Q: What does r²SCAN with half a core hole give for an O atom (neighbours Zn at 1.87 Å (which has 4 O), Ga at 1.90 Å (5 O), In at 2.12 Å (6 O)) in melt-quenched amorphous InGaZnO4 (quench rate 3 K/ps) (quenched, defect-free, sample ID 3, 1 eV broadening applied, energy calibrant: measured ZnO peak) (remark: such values missed their lab check; a learned potential made the glass)?
A: The oxygen K-edge XAS onset (0.25 Mb cross-section threshold) is 531.84 eV, the absorption-weighted mean photon energy ⟨E⟩ at the O K edge from 528 to 548 eV is 538.96 eV, the position of the 1st of 4 absorption peaks at the O K edge is 534.1 eV, the O K-edge photoabsorption peak location (no. 2 of 4) is 537.1 eV, the position of the 3rd of 4 oxygen K-edge X-ray absorption peaks is 542.0 eV and the O K-edge NEXAFS peak position (4th of 4) is 546.5 eV.

Q: What does HSE give for the point defect Ag_Si in quartz (SiO2) (space group P3221, #154) (charge -2, spin 1/2, about C2 symmetry, nucleus: O with 1 Si at 1.55 Å and 1 Ag at 2.19 Å, 2.19 Å from the atom with the most spin, mean of 2 alike)?
A: The net p-electron spin within the atom's projector augmented-wave sphere is 0.067 electrons.